compound & symmetry & theory & remark & energy of mixing from BiSbSTe2 and BiSbSSe2 in the C2/m structure [meV/atom] \\
\hline
BiSbSTeSe & Cm, no. 8 & r²SCANh & doubtful: it includes the strain energy of another functional's geometry & 9.320 \\